{"compound": "bare TiN(100) surface", "system": "reaction MoF6 → MoF5* + F* at a full inhibitor layer of aniline (bound by aniline → C6H6N* + ½ H2; 4.5 per nm²), less one molecule per cell,, 1.78 nm² supercell, gas pressure 10 Pa", "method": "transition-state theory on rev-vdW-DF2//r2SCAN+rVV10", "remark": "not checked against measurements; from a constrained structure, not a true saddle; the rate leaves out the wait in a deeper state, so may be far too fast; the top may be a constrained point on the way into the layer; with estimated vibrations", "log10 of the reverse rate constant in s⁻¹ at 400 °C": -15.5, "log10 γ (γ = reaction probability per collision) at 400 °C": 0.0}